compound	symmetry	case	functional	remark	highest-frequency Γ mode without LO–TO splitting [cm⁻¹]
RbB2NbO6	R-3	on the lattice of KB2NbO6	r2SCAN	without LO-TO splitting	1257